crystal; symmetry; method; heat of formation [eV/atom]
AuNi2InSb; P3m1; mBEEF; -0.3
PtNi4; I4/mmm; DFT-PBEsol; 0.0